Simulation summary

ωB97M-V//ωB97X-D3(BJ) gives gaseous CH3C(O)CHC(CH3)NCH2 (remark: not checked against measurements) an adiabatic ionization potential of 8.04 eV. ωB97M-V//ωB97X-D3(BJ) gives gaseous SiF3(thf) (name: trifluoro(tetrahydrofuran)silicon) (remark: not checked against measurements) an adiabatic ionization potential of 4.89 eV. r2SCAN-D4//ωB97X-D3(BJ) predicts that gaseous AlFBr2 (name: dibromofluoroaluminium) has an adiabatic ionization potential of 10.56 eV. ωB97M-V//ωB97X-D3(BJ) predicts that gaseous iPrCp (name: isopropylcyclopentadienyl radical) (remark: not checked against measurements) has an adiabatic ionization energy (rearranged cation) of 7.05 eV, an electron affinity (vertical) of 1.49 eV and a vertical detachment energy of the anion of 1.92 eV.